Computed values

[PBE] MnS (manganese sulfide) [No. 194], -1.6% [112̄0] uniaxial strain (remark: doubtful): average DOS within approximately ±0.2 eV of the Fermi level = 0.101 states/eV per atom